Within r2SCAN, BaAg$_3$In$_4$ (P4/mmm) is found to have a Fermi-level density of states of 0.44 per eV per atom.
Within r2SCAN, Sc$_4$Pd$_5$Pt$_4$ (I4/m) is found to have a Fermi-level density of states of 0.41 per eV per atom.
Within r2SCAN, Mg$_3$In (I4/mmm) is found to have a Fermi-level density of states of 0.37 per eV per atom.
Ti2V4Ga3N3 (C2/c) was studied in r2SCAN, where its Fermi-level density of states equals 0.35 per eV per atom.